| Crystal | Case | Functional | Remark | Result |
|---|---|---|---|---|
| a-SiO2 (4.1 OH/nm²) | C atom (in C7H9O2Si; bonded to 3 H and O) of the adsorbed product of the step O-SiPh(OMe)2* + H2O → O-SiPh(OH)(OMe)* + MeOH (earlier: SiPh(OMe)3 binds at O-H and loses OMe as MeOH), coverage 0.69 per nm² | HSE06 ΔSCF on r2SCAN+rVV10 geometries | its lab check passed, but had no case like this; one small patch, and a learned potential made the glass; the surface is metastable, as it has a lower form; the product may have lower forms | C 1s XPS binding energy referred to the vacuum level of the surface before adsorption and calibrated to a single measured peak 292.49 eV |
| Ru(0001)-(1×1)-H with H in all fcc hollows | C atom (in C6H12; bonded to 2 H and 2 C; one of 2 alike) of reacted 3-hexyne (turned into C6H11 (with H from the slab, on H and Ru)), coverage 0.99 per nm² | r2SCAN ΔSCF on r2SCAN+rVV10 geometries | its lab check passed, but had no case like this; other products may be lower | BE(C 1s) relative to the Fermi edge with single-line experimental calibration 284.17 eV |
| hydroxylated (-111) face of monoclinic-phase HfO2 bearing 2.3 terminal and 2.3 bridging OH groups per square nanometer | C atom (bonded to 2 H, O and C; one of 4 alike) of intact adsorbed Si(OEt)4, coverage 0.76 per nm² | PBEsol ΔSCF on r2SCAN+rVV10 geometries | its lab check passed, but had no case like this | C 1s XPS binding energy referred to the vacuum level of the surface before adsorption and calibrated to a single measured peak 291.31 eV |